Within r²SCAN, Si on Ru's site in amorphous Ru72B28 (mean over sites) (remark: not checked against measurements; a learned potential made the glass; some hops end in hardly any well; other atoms move most in some hops; sites were chosen for an easy hop of the host's atom) is found to have a ΔE‡ for the hop into a neighboring Ru vacancy of 0.85 eV.
Ni_Ti in anatase TiO2 (charge -2, spin 1, about D2d symmetry, nucleus: Ti with 6 O at 1.83 to 2.00 Å, 3.74 Å from the atom with the most spin, mean of 4 alike) was studied in HSE, where its N↑ − N↓ in the atom's Voronoi cell equals 0.014 electrons and its d-orbital spin population in the atom's PAW sphere equals 0.015 electrons.
the gas-phase protolysis SiH(N(CH3)2)3 + CH3OH → Si(N(CH3)2)3(OCH3) + H2 was studied in ωB97M-V//ωB97X-D3(BJ), where its Eckart transmission coefficient for the highest-energy transition state at 100 °C equals 1.7, its Eckart transmission coefficient for the highest-energy transition state at 200 °C equals 1.4, its Eckart transmission coefficient for the highest-energy transition state at 300 °C equals 1.3 and its Eckart transmission coefficient for the highest-energy transition state at 400 °C equals 1.2.
Within binary-encounter-Bethe (BEB) theory on G0W0 levels//ωB97X-D3(BJ), gaseous SnH2F2 (name: difluorodihydridotin) (remark: not checked against measurements) is found to have an E(σ_max) for electron-impact ionization of 92 eV.
A nearest-neighbor H_i–Ti_Hf pair in polar orthorhombic HfO2 (space group Pca21, No. 29) (charge +2, spin 1/2, about C1 symmetry, nucleus: Ti with 7 O at 1.89 to 2.43 Å and 1 H at 2.33 Å, part of the defect, 2.07 Å from the atom with the most spin) was studied in PBEsol on HSE06 geometries (remark: the electron may be partly the host's own), where its N↑ − N↓ in the atom's Voronoi cell equals -0.028 electrons.
Within r²SCAN, a free-standing 1.48 nm thick (01-12) film of Pt2Al3 (space group P-3m1) (21 atomic layers, 300 K, current along [2-1-10]) (remark: not checked against measurements) is found to have a width-normalized ballistic conductance at ΔE_F = -0.2 eV of 10.1 G₀/nm, a width-normalized ballistic conductance at ΔE_F = -0.1 eV of 10.3 G₀/nm, a width-normalized ballistic conductance at ΔE_F = +0.1 eV of 7.83 G₀/nm and a width-normalized ballistic conductance at ΔE_F = +0.2 eV of 7.29 G₀/nm.
a single W adatom at an A step (with a square microfacet) of Mg(0001) was studied in r2SCAN+rVV10 (remark: this method missed its lab check on metal adatoms; the adatom is metastable, as it's lower once it enters or rearranges the surface), where its adsorption energy at the step foot, relative to the free atom (negative = bound) equals -3.471 eV.
An O atom (bonded to 1 In and 2 Ga at 1.87 to 2.16 Å) in amorphous In-Ga oxide (In:Ga = 1:1) (defect-free, quenched sample 5) was studied in LAK on r2SCAN geometries (remark: such values missed their lab check; a learned potential made the glass), where its ¹⁷O quadrupolar coupling constant C_Q equals 5.33 MHz.